Computed values

At the r2SCAN with a full core hole level, an O atom (neighbours Ga at 1.86 Å (which has 4 O), Ga at 1.91 Å (5 O), In at 2.17 Å (5 O)) in amorphous In-Ga-Zn oxide (In:Ga:Zn = 1:4:1) (defect-free, quenched sample 3, 1 eV broadening, energy scale calibrated to ZnO's measured peak) (remark: not checked against measurements; a learned potential made the glass) shows an O K-edge absorption cross section at the 1st of 3 peaks of 0.89 Mb, an O K-edge absorption cross section at the 2nd of 3 peaks of 0.81 Mb and an absolute height of the 3rd of 3 oxygen K-edge absorption peaks of 0.42 Mb.
According to r²SCAN, a Ga atom (bonded to 4 O; 3.65 Å from the defect) at an O vacancy holding two H (charge 0; as two H on metals; the missing O was bonded to 1 In and 2 Zn; nearest metals Zn at 2.0 Å, In at 2.0 Å, Zn at 2.3 Å, In at 3.2 Å and Ga at 3.5 Å) in amorphous In-Ga-Zn oxide (In:Ga:Zn = 3:1:2) (remark: not checked against measurements; a learned potential made the glass; with the core hole its sign may differ) has a Ga 1s BE shift (initial state only) vs. mean Ga BE of the defect-free film of 0.06 eV and a Ga 1s BE shift (initial state only, same atom, defective minus pristine) of -0.06 eV.
At the LAK on r2SCAN geometries level, nitrogen-doped CdTe (F-43m) with a dopant concentration of 4.5×10²⁰ atoms/cm³ (3.12% of the tellurium replaced) (ordered doping with neutral centers, lattice parameters constrained to undoped r2SCAN+rVV10 values, excluding spin-orbit coupling) (remark: not checked against measurements) shows a Fermi level depth below the valence band maximum (undoped host, rigid-band approximation, same hole concentration) of 0.126 eV and a Fermi-level density of states N(E<sub>F</sub>) for the same number of holes in rigid host bands of 5.5e+21 per eV per cm³.
According to HSE06 on r2SCAN geometries, an O atom (bonded to 1 In and 2 Ga; to 1 In, 2 Ga and 1 Zn without the defect; 3.04 Å from the defect) at interstitial H (charge -1; as a hydroxyl; nearest metals Zn at 2.3 Å, Zn at 2.4 Å, In at 2.6 Å, Ga at 2.6 Å and Ga at 2.7 Å) in amorphous In-Ga-Zn oxide (In:Ga:Zn = 2:3:1) (remark: such values missed their lab check; a learned potential made the glass; metals trap two of the electrons, and in HSE06 such forms are almost never as stable as charge +1; includes a lasting rearrangement of the glass) has a nuclear quadrupole coupling constant C_Q of ¹⁷O of 3.65 MHz.
At the LAK on r2SCAN geometries level, an O atom (bonded to 2 In and 2 Zn; 3.75 Å from the defect) at interstitial H (charge +1; as a hydroxyl; nearest metals Zn at 2.4 Å, Zn at 2.5 Å, Zn at 2.5 Å, In at 2.8 Å and Zn at 2.9 Å) in indium zinc oxide (amorphous, 2 In per 1 Zn) (remark: such values missed their lab check; a learned potential made the glass) shows a nuclear quadrupole coupling constant C_Q of ¹⁷O of 1.44 MHz.
At the r²SCAN level, an O atom (bonded to 2 Ga and 1 Zn; 3.67 Å from the defect) at an O vacancy with two H 3.4 and 5.8 Å away (charge +2; as one H on metal and a hydroxyl; the missing O was bonded to 2 Ga and 1 Zn; the metals nearest to the vacant site are Ga at 1.7 Å, Ga at 2.0 Å, Zn at 2.2 Å, Ga at 3.3 Å and Zn at 3.4 Å) in gallium zinc oxide (amorphous, 2 Ga per 1 Zn) (remark: not checked against measurements; a learned potential made the glass; includes a lasting rearrangement of the glass; without the cell's charged background, about 0.2 eV higher per unit of positive charge; with the core hole its sign may differ) shows an O 1s BE shift (initial state only) vs. mean O BE of the defect-free film of 0.14 eV and an O 1s BE shift (initial state only, same atom, defective minus pristine) of 0.06 eV.
According to DD-PBE0 on HSE06 geometries, a Sc-on-Al substitution adjacent to a Ca-on-Al substitution in AlN (q = 0, S = 1/2, approximately C1 symmetry) has an integrated spin density summed over all Al sites of 0.00 electrons, an integrated spin density summed over all Ca sites of 0.05 electrons, an integrated spin density summed over all N sites of 0.96 electrons and an integrated spin density summed over all Sc sites of 0.00 electrons.
According to ωB97X-D3(BJ), the gas-phase ligand exchange Rh(EtCp)(cod) + AlCl3 → Rh(cod)Cl + Al(EtCp)Cl2 (cod: 1,5-cyclooctadiene) has an interatomic distance R(Rh-Cl) of the newly created bond in the first product of 2.27 angstrom, a BO_Mayer(Rh–Cl) of the new bond in product 1 of 0.83, a net atomic charge of Rh in the first product by Hirshfeld partitioning of 0.36 e, a r(Al–C) for the bond formed in the second product of 2.18 angstrom, a Mayer bond order of the new Al-C bond in the second product of 2.16 and a Hirshfeld charge at the Al center of the second product of 0.45 e.
At the HSE06 on r2SCAN geometries level, a Zn atom (bonded to 5 O; 2.95 Å from the defect) at interstitial H (charge -1; as H on metal; nearest metals Zn at 1.7 Å, Zn at 1.7 Å, Zn at 2.6 Å, Zn at 2.7 Å and Zn at 2.9 Å) in amorphous In-Zn oxide (In:Zn = 1:2) (remark: such values missed their lab check; a learned potential made the glass; usually not the lowest form at this charge; includes a lasting rearrangement of the glass; the sign means little, as η is near 1) shows a C_Q(⁶⁷Zn) of -19.0 MHz.
According to r²SCAN, diffusion of interstitial Cd in CHf in Fm-3m has a Bader atomic charge of cadmium in the transition-state configuration of 0.28 e, a Cd magnetic moment at the saddle point of 0 Bohr magnetons, a relaxation volume ΔV<sub>rel</sub> at the transition state of 28.6 Å³, a minimum Cd-C distance at the transition state of 1.99 angstrom and a minimum Cd-Hf distance at the transition state of 2.30 angstrom.
At the HSE06 level, a Ge atom (bonded to 1 H at 1.66 Å and 3 Ge at 2.44 to 2.45 Å; bonded to the added H; 6.2 Å into the Ge from the interface) at interstitial H (charge +1; 7.3 Å into the Ge from the interface) in a stack of Ge(001) with an overlayer of GeO<sub>2</sub> (remark: one small model of the interface) shows a Ge IAO charge (ground state) of 0.18 e.
At the HSE06 level, near-interface V_Ge in a SiO<sub>2</sub>/Si<sub>0.5</sub>Ge<sub>0.5</sub>(001) stack (Si<sub>0.5</sub>Ge<sub>0.5</sub> strained to the Si lattice) (in the Si<sub>0.5</sub>Ge<sub>0.5</sub>, 9.1 Å away from interface 2, site bonded to 2 germanium and 2 silicon atoms) (remark: one site in one model; this method missed its lab check) shows an A<sub>iso</sub>(29Si) of the atom with the highest spin population, q = -1 of -469.4 MHz.
According to HSE06, V_O + H near the interface of o-HfO<sub>2</sub>(100) on amorphous SiO<sub>2</sub> (0.7 Å from interface 1, on the orthorhombic HfO<sub>2</sub> side) (remark: one site in one model; the passivant doesn't stay bonded at the defect; the defect moves or rebonds away from this site; its depth differs with its charge) has a total spin magnetic moment (q = +3) of 0.00 Bohr magnetons, a nearest-neighbor distance of the H atom, to O, charge state +3 of 0.965 angstrom and an IAO-based partial atomic charge on H at total charge +3 of 0.41 e.
According to PBEsol on HSE06 geometries, a W-on-Hf substitution adjacent to a Sn-on-Hf substitution in monoclinic HfO<sub>2</sub> (charge -1, spin 1/2, about C1 symmetry, nucleus: W with 7 O at 2.03 to 2.18 Å, part of the defect and with the most spin) (remark: this charge is never the stable one; may be spin-contaminated) has a N↑ − N↓ in the atom's Voronoi cell of 1.105 electrons.
At the DD-PBE0 on HSE06 geometries level, an O self-interstitial adjacent to a W-on-Hf substitution in HfO<sub>4</sub>Zr in Pc (polar o-phase, alternating Hf and Zr (001) layers, charge state -2, total spin S = 1, near-C1 point symmetry) shows an integrated spin density summed over all Hf sites of 0.03 electrons, an integrated spin density summed over all O sites of 0.41 electrons, an integrated spin density summed over all W sites of 1.52 electrons and an integrated spin density summed over all Zr sites of 0.05 electrons.
According to HSE06 ΔSCF, an N atom (bonded to 2 Si at 1.66 to 1.70 Å and 1 As at 2.04 Å; bonded to the added As; 1.8 Å into the amorphous Si3N4 from the interface) at a Si dangling bond (backed by two N and one O) with As in place of the Si (charge 0; 0.4 Å into the amorphous Si3N4 from the interface) in a stack of SiO<sub>2</sub>/Si<sub>3</sub>N<sub>4</sub> interface (remark: atoms' shifts narrowly missed their lab check; one small model of the interface) has a N 1s core-level shift with respect to the mean binding energy in the interior of a-Si<sub>3</sub>N<sub>4</sub> without the defect of -0.14 eV.
According to RPBE//rev-vdW-DF2, the reaction RuF5* + Al* → RuF4* + AlF* on Ru(0001) precovered with 13.8 Al per nm² (1.02 nm² cell) (remark: the barrier may be too high, as the path starts above the reactants' lowest state; further bonds break past the saddle) has a ΔE<sub>TS</sub> relative to the clean surface (gas-phase reference for both) of -1.02 eV.
At the r²SCAN level, a N-on-O substitution adjacent to a Ga-on-Al substitution in θ-Al<sub>2</sub>O<sub>3</sub> in C2/m (ground-state structure at each charge state q) (remark: the supercell may bias an open shell's anisotropy; not checked against measurements) shows an algebraically smallest eigenvalue of P<sub>ij</sub>, the elastic dipole tensor, in the 0 charge state (positive if the crystal expands) of 3.5 eV, an intermediate principal elastic dipole component, charge 0 (sign convention: positive = expansive) of 6.8 eV and a P<sub>1</sub> in the 0 charge state (elastic dipole principal values ordered P<sub>1</sub> ≥ P<sub>2</sub> ≥ P<sub>3</sub>, positive for dilatation of the crystal) of 7.0 eV.
According to rev-vdW-DF2, Ta in place of one Ti atom 4.2 Å below the TiN(100) surface (remark: run without spin, though it may be magnetic) has a height of the tantalum atom over the uppermost atoms of the pristine surface of -4.23 angstrom, an off-site relaxation distance of tantalum of 0.01 angstrom, a r(Ta–nearest N) of 2.13 angstrom, a r(Ta–nearest Ti) of 2.95 angstrom, an atoms-in-molecules (AIM) charge of tantalum of 1.96 e and a maximum displacement of the host atoms of 0.05 angstrom.
At the r2SCAN + transition-state theory with a kT/h prefactor level, an ordinary bond between two As atoms in the near-interface region of Al<sub>2</sub>O<sub>3</sub> on (001)-oriented, As-terminated In<sub>0.5</sub>Ga<sub>0.5</sub>As (1.2 Å into the In0.5Ga0.5As from interface 1, the upper As-terminated (001) face of In0.5Ga0.5As against Al2O3, total charge 0, reaction: among the atoms of As-As + NH3, a step that breaks As-Al, O-Al and N-H and forms As-H) (remark: one path at one site in one model; a more direct path may be much lower; the reactants have a lower arrangement; not checked against measurements) shows a log10 of the ZPE-corrected forward rate constant in s⁻¹ at 125 °C of 1.0 and a log10 of the ZPE-corrected forward rate constant in s⁻¹ at 400 °C of 6.1.
At the r2SCAN+rVV10 level, the reaction W-O + H2S → W-SH + H-O of one molecule with one W-O bond in non-crystalline WO<sub>3</sub> (at one typical 1.93 Å bond of the attacked WO6 unit, leaving O shared by 2 W with a bond angle of 109°, transition-state values) (remark: a learned potential made the glass; its cells are open ones, with large voids; the attacked bond doesn't fully break; a higher saddle may lie on the way) shows an imaginary-mode wavenumber with the rest of the host held rigid of 921 cm⁻¹, a W–O distance (attacked atom to leaving atom) of 2.07 angstrom, a W–S_mol distance at the attacked W of 2.69 angstrom, a distance between the S of the molecule and the transferred H of 1.60 angstrom and a distance between the leaving-group oxygen and the transferring hydrogen of 1.21 angstrom.
At the RPBE level, diffusion of the pair of substitutional S and a vacancy on Si sites along the coincidence interface of tetragonal WSi2(110) with Ta-terminated WC-type TaN(0001) (matched at 4:9 surface cells, rotated by 0.2°, TaN strained by 3.1% and 2.3%) (remark: the same calculation in r2SCAN missed its lab check; an idealized interface) shows a migration barrier along [-111] of 2.46 eV, a migration barrier in the plane, perpendicular to [-111] of 2.46 eV, a minimum migration barrier over directions, relative to the bulk value of 1.30 eV and a migration barrier in the easiest direction minus the bulk's, plus the segregation energy of -0.63 eV.
According to HSE06, a Cu-on-La substitution in hexagonal La<sub>2</sub>O<sub>3</sub> (charge -1, spin 1/2, about Cs symmetry, nucleus: La with 7 O at 2.33 to 2.95 Å, 4.01 Å from the atom with the most spin) has a N↑ − N↓ in the atom's Voronoi cell of 0.003 electrons, an atomic p spin population ρ<sub>p</sub> (PAW sphere) of 0.001 electrons and a d-projected spin magnetization within the atom's PAW sphere of 0.001 electrons.
At the harmonic transition-state theory on r2SCAN+rVV10//rev-vdW-DF2 level, the dissociation of adsorbed SiH<sub>4</sub> into adsorbed SiH<sub>3</sub> and H on the Br-covered, Si-terminated Mo<sub>3</sub>Si(110) surface (7.4 Br nm⁻²) (A = 1.35 nm²) (remark: the same calculation in rev-vdW-DF2 missed its lab check on clean surfaces' barriers) shows a log10 of the forward rate constant in s⁻¹ at 200 °C of 4.3, a log10 of the forward rate constant in s⁻¹ at 300 °C of 5.4, a log10 of the forward rate constant in s⁻¹ at 400 °C of 6.1 and a common logarithm of the reaction probability per surface collision from the gas phase at 300 °C, layer blocking not included of -6.8.